Computed values

Compound & Case & Method & Remark & Quadrupole coupling C_Q of ⁶⁷Zn [MHz] \\
\hline
amorphous InGaZnO4 of low density (5.24 g/cm³) & Zn atom (bonded to 4 O; 3.27 Å from the defect) at interstitial H (charge -1; as H on metal; nearest metals Zn at 1.6 Å, Zn at 1.8 Å, Zn at 3.3 Å, Ga at 3.4 Å and Ga at 3.7 Å) & HSE06 on r2SCAN geometries & such values missed their lab check; a learned potential made the glass; usually not the lowest form at this charge & 32.5 \\